Calculated properties

According to r2SCAN with spin–orbit coupling, Al2WO6 in P4_2/mnm has a Seebeck coefficient S (undoped, DOS scattering, 900 K) of -411 μV/K. According to r2SCAN with spin–orbit coupling, Lu2MoO6 in C2/c has a Seebeck coefficient S (undoped, DOS scattering, 900 K) of 1038 μV/K.